First-principles data

According to revPBE, PtNiSi2(110) surface (P4mm, no. 99) (4.6 Å thick film) (remark: doubtful: it includes the strain energy of another functional's geometry) has a surface energy per unit area of 0.71 J/m².